First-principles data

compound & system & theory & remark & generalised configuration coordinate offset ΔQ between the +2 and +1 charge states [amu^½ Å] & maximum ionic displacement between the +2 and +1 charge states [Å] \\
\hline
GaAs & C-vacancy pair ($\mathrm{C_{As}}$–$\mathrm{V_{As}}$), N↑ − N↓ equivalent to 0 μB at q = +2 and 1 μB at q = +1 & DD-r²SCAN & one charge is never the lowest (negative U) & 5.43 & 0.55 \\